Calculated properties

SevenNet-0 (machine-learned potential) gives Sm$_2$ZnSi (No. 123) a lowest optical phonon at the zone centre (negative if imaginary) of 53.38 cm⁻¹.

DFT-LDA gives Zn$_2$SeO (No. 115) a lowest optical phonon at the zone centre (negative if imaginary) of 36.63 cm⁻¹.

WC gives ZrPo (No. 194) a lowest optical phonon at the zone centre (negative if imaginary) of 75.37 cm⁻¹.

MACE-MPA-0 (machine-learned potential) predicts that CaPdPtGe$_2$ (No. 119) has a lowest optical phonon at the zone centre (negative if imaginary) of 43.23 cm⁻¹.

DFT (r2SCAN) predicts that Y3FeGa5 (P-62m) (remark: doubtful) has a lowest optical phonon at the zone centre (negative if imaginary) of -361.6 cm⁻¹.

SevenNet-l3i5 (machine-learned potential) predicts that Li$_3$NpS$_4$ (No. 69) has a lowest optical phonon at the zone centre (negative if imaginary) of 71.43 cm⁻¹.

DFT (PBEsol) predicts that InCuTiCl$_6$ (No. 149) has a lowest optical phonon at the zone centre (negative if imaginary) of 26.71 cm⁻¹.

optB88-vdW gives Cs$_2$TeCl$_4$Br$_2$ (No. 139) a lowest optical phonon at the zone centre (negative if imaginary) of 37.74 cm⁻¹.

SevenNet-0 (machine-learned potential) gives Sn$_2$GePb (No. 122) a lowest optical phonon at the zone centre (negative if imaginary) of 21.77 cm⁻¹.

PET-OMAD-S (machine-learned potential) gives Cs$_3$Rb$_2$AuSbAs (No. 160) a lowest optical phonon at the zone centre (negative if imaginary) of 33.42 cm⁻¹.

PET-OMat-S (machine-learned potential) predicts that MgHg$_3$SSe$_3$ (No. 156) has a lowest optical phonon at the zone centre (negative if imaginary) of 20.59 cm⁻¹.

PET-OMat-S (machine-learned potential) gives Cu$_2$HgSiSSe$_3$ (No. 8) a lowest optical phonon at the zone centre (negative if imaginary) of 28.68 cm⁻¹.

SevenNet-0 (machine-learned potential) gives Zr$_4$CdC$_2$As (No. 187) a lowest optical phonon at the zone centre (negative if imaginary) of 57.94 cm⁻¹.

MACE-MPA-0 (machine-learned potential) predicts that Ca2C3 (Pnnm) has a lowest optical phonon at the zone centre (negative if imaginary) of -57.75 cm⁻¹.

hybrid DFT (HSE06) predicts that Zr$_7$AlN$_2$ (No. 225) has a lowest optical phonon at the zone centre (negative if imaginary) of 71.64 cm⁻¹.

r²SCAN+D3(BJ) gives orthorhombic silicon(IV) selenide ((001) in-plane biaxial strain of +1.5%) a lowest optical phonon at the zone centre (negative if imaginary) of 46.60 cm⁻¹.

EAM (force field) gives Co$_5$PtAl$_6$ (No. 65) a lowest optical phonon at the zone centre (negative if imaginary) of -48.47 cm⁻¹.

PET-MAD-S 1.6 (machine-learned potential) predicts that La5ScSb6 (C2/m) has a lowest optical phonon at the zone centre (negative if imaginary) of 60.12 cm⁻¹.

PET-OMat-S (machine-learned potential) gives CdGe$_4$Se$_5$ (No. 139) a lowest optical phonon at the zone centre (negative if imaginary) of -101.8 cm⁻¹.

PET-OMat-S (machine-learned potential) predicts that Hf2VNiSi4 (Pmm2) (remark: doubtful: it relaxed to a cell whose proportions differ from the given one's by over 8%) has a lowest optical phonon at the zone centre (negative if imaginary) of 33.71 cm⁻¹.

MACE-MPA-0 (machine-learned potential) gives Au$_2$ZnO$_4$ (No. 88) a lowest optical phonon at the zone centre (negative if imaginary) of -25.98 cm⁻¹.

MACE-MPA-0 (machine-learned potential) gives Hf$_4$N$_2$O$_5$ (No. 108) a lowest optical phonon at the zone centre (negative if imaginary) of 89.07 cm⁻¹.

HSE06+D3 gives C2H4P4 (Cc) a lowest optical phonon at the zone centre (negative if imaginary) of -55.79 cm⁻¹.

PET-MAD-S 1.6 (machine-learned potential) gives MgHfNbAg (No. 99) a lowest optical phonon at the zone centre (negative if imaginary) of 84.85 cm⁻¹.

SevenNet-l3i5 (machine-learned potential) gives Al$_4$MnPd$_5$ (No. 123) (remark: not the ground state; doubtful: it relaxed to a cell whose proportions differ from the given one's by over 8%) a lowest optical phonon at the zone centre (negative if imaginary) of 40.05 cm⁻¹.

DFT (PBEsol) predicts that tetragonal platinum monosulfide ((001) in-plane biaxial strain of +1.5%) has a lowest optical phonon at the zone centre (negative if imaginary) of 107.1 cm⁻¹.

rVV10 predicts that C$_{26}$H$_{16}$Se$_2$ (No. 13) has a lowest optical phonon at the zone centre (negative if imaginary) of 17.04 cm⁻¹.

LDA+U predicts that KScTe$_4$ (No. 125) has a lowest optical phonon at the zone centre (negative if imaginary) of 54.01 cm⁻¹.

rVV10 gives C$_6$H$_8$F$_4$Hg$_2$N$_2$ (No. 2) a lowest optical phonon at the zone centre (negative if imaginary) of 39.99 cm⁻¹.

DFT (PBEsol) gives RbMg$_3$CdP$_3$ (No. 25) a lowest optical phonon at the zone centre (negative if imaginary) of 38.11 cm⁻¹, a mean electronic relative permittivity of 7.601 and a long-wavelength refractive index (mean over directions) of 2.757.

MACE-MPA-0 (machine-learned potential) gives Rb3NiH6 (Fm-3m) a lowest optical phonon at the zone centre (negative if imaginary) of 58.65 cm⁻¹.

DFT (PBEsol) predicts that Ba$_2$I$_3$Br (No. 164) has a lowest optical phonon at the zone centre (negative if imaginary) of 29.96 cm⁻¹.